First-principles data

compound & space group & system & functional & result \\
\hline
Bi$_3$CuGd$_5$ & #193 & - & r²SCAN+rVV10 & mean atomic volume 27.2 Å³/atom \\
VCo$_2$Si & #225 & - & DFT-PBE & mean atomic volume 11.4 Å³/atom \\
AsBr3Cl2 & P63/mmc & - & r²SCAN+D4 & mean atomic volume 31.5 Å³/atom \\
V$_2$CeCaO$_8$ & #119 & - & DFT-r2SCAN & ΔH$_f$ -3.09 eV atom⁻¹ \\
Fe$_4$Cu$_2$Tl$_4$O$_9$ & #2 & transition: Néel & PBE+U linear response & linear-response Curie–Weiss temperature Θ$_{CW}$ -1087 K; magnon band width W$_{mag}$ (linear-response method) 143 meV; magnon velocity v$_m$ calculated by the linear-response method 35.0 km s⁻¹ \\
VCa$_2$Br$_2$Cl$_4$ & #12 & - & DFT-PBE & mean atomic volume 32.4 Å³/atom \\
BeFe$_3$TaHf & #164 & - & DFT-r2SCAN & mean atomic volume 13.2 Å³/atom \\
GaAlTe2 & P63mc & - & DFT-HSE06 & theoretical bandgap 1.39 eV \\
K2IrInH6 & Fm-3m & - & r²SCANh & net magnetic moment μ 0.00 Bohr magnetons per atom \\
aluminium oxide hydroxide & #24 & - & DFT-PBE & net magnetic moment μ 0.00 Bohr magnetons per atom \\
Ru$_2$RbO$_4$F$_3$ & #5 & - & r²SCAN+rVV10 & maximum local magnetic moment 1.11 μ_B; magnetization 0.00 T; min(E$_{non}$-FM) − E$_{FM}$ -230 meV per magnetic atom \\
CuRb$_2$O$_2$ & #139 & - & DFT-r2SCAN & theoretical bandgap 0.34 eV \\